Calculations on a H–Ga defect pair (H_{i}–Ga_{Mg}) in B1 MgO (charge -1, spin 1/2, about C3v symmetry, nucleus: Mg with 6 O at 2.01 to 2.12 Å, 4.29 Å from the atom with the most spin, mean of 3 alike) with HSE06 (remark: this charge is never the stable one; the isotropic part lacks core polarization) yield an isotropic ²⁵Mg hyperfine coupling a of -7.25 MHz and an axial ²⁵Mg hyperfine coupling b (A∥ = a + 2b) of -0.40 MHz.

With r²SCAN, we obtain for cubic BN (F-43m) with O/(O+N) = 1.56% (1.3×10²¹ cm⁻³) (neutral dopants on a regular lattice, r2SCAN cell of the dopant-free crystal, SOC off) (remark: the same calculation in HSE06 missed its lab check) an optical effective mass (undoped host with as many electrons in rigid bands) of 0.417 m_e and a unscreened plasma energy (undoped host with as many electrons in rigid bands) of 2.10 eV.

With r²SCAN, we obtain for a substitutional Pd impurity in C (Fd-3m, cubic) (overall spin moment 1 μB when the defect charge is +1, 2 μB when it is 0) (remark: the spin is unsure; such energies were too low in their lab check) a vertical emission energy if radiative (electron capture at charge +1) of 2.33 eV, a vertical photoionization energy (electron release from charge 0) of 2.74 eV, a vertical emission energy if radiative (hole capture at charge 0) of 1.62 eV and a vertical photoionization energy (hole release from charge +1) of 2.03 eV.

Calculations on Al-on-Mo substitution at the tetragonal-MoSi2(110)/TiN(001) coincidence interface (Mo-site substitutional solute 1.4 Å off the interface plane, 1 solute per 1.06 nm², 6:12 surface-cell ratio, 1.7° in-plane rotation, TiN under 2.7% and -3.8% strain) with r²SCAN (remark: not checked against measurements; an idealized interface, with no sites tried inside the TiN; a lower, rearranged form isn't counted) yield a segregation energy from a substitutional site in bulk MoSi2 (negative if bound) of -1.90 eV.

With r²SCAN, we obtain for an O atom (bonded to 1 In and 2 Ga; 3.34 Å from the defect) at an O vacancy (charge +2; the missing O was bonded to 1 In and 3 Ga; nearest metals In at 2.0 Å, Ga at 2.3 Å, Ga at 2.3 Å, Ga at 2.6 Å and Ga at 3.4 Å) in amorphous In-Ga-Zn oxide (In:Ga:Zn = 1:2:1) (remark: such values missed their lab check; a learned potential made the glass; includes a lasting rearrangement of the glass) a quadrupole coupling C_Q of ¹⁷O of 6.61 MHz and a field-gradient asymmetry η of 0.34.

Calculations on Ta substituting for Al at the (111) coherent twin boundary in Al3Sc (Pm-3m, cubic) (mirror twin, relative to the corresponding bulk site) with r²SCAN (VASP) (remark: not checked against measurements) yield a site energy (0.0 Å from the fault's middle, beside 8 Al and 4 Sc) of -0.009 eV, a site energy (2.3 Å from the fault's middle, beside 8 Al and 4 Sc) of -0.082 eV and a site energy (4.7 Å from the fault's middle, beside 8 Al and 4 Sc) of 0.019 eV.

With r²SCAN+rVV10, we obtain for the reaction W-O + H2O → W-OH + H-O of one molecule with one W-O bond in glassy WO3 (attack at the W of one WO6 unit, 1.83 Å bond taken as typical, leaving O shared by 2 W with a bridging angle of 112°) (remark: barely checked against measurements; a learned potential made the glass; other bonds change too; its cells are open ones, with large voids; probably about 0.2 eV too low, to judge by coupled cluster on molecules; the search is unsure in glasses with a metal; includes the molecule's move from another atom, where it may react more easily; the attacked bond doesn't fully break) an activation barrier (from the molecule's lowest state beside the bond) of 1.68 eV.

With r²SCAN, we obtain for one incorporated water molecule, molecular or as an OH pair, in amorphous In-Ga-O with atomic ratio In:Ga = 3:1 (at a site beside a void where it rests at charge 0 as two hydroxyls, with O bonded to In at 2.06 Å, In at 2.16 Å, and O bonded to In at 2.17 Å, In at 2.21 Å) (remark: a learned potential made the glass; not checked against measurements, and a related check on crystals missed; one site in one model; includes a lasting rearrangement of the glass) an energy as two hydroxyls less that as the whole molecule of -0.58 eV.